Simulation summary

* PbGeSSe (#6), -1.2% (001) biaxial strain: rev-vdW-DF2 energy relative to the unstrained cell 2.450 meV/atom, mean in-plane stress, positive in tension -1.235 GPa
* Ge₂N₂O (#36), +1% (001) biaxial strain: DFT (PBEsol) energy relative to the unstrained cell 1.600 meV/atom, mean in-plane stress, positive in tension 1.960 GPa
* InGa₂AlO₆ (#146), uniaxially strained by +1.5% along [0001]: DFT (PBEsol) energy relative to the unstrained cell 1.654 meV/atom, uniaxial stress, positive in tension 3.800 GPa
* h-magnesia (#194), uniaxially strained by +2.25% along [0001]: DFT (PBE) energy relative to the unstrained cell 3.152 meV/atom, uniaxial stress, positive in tension 3.963 GPa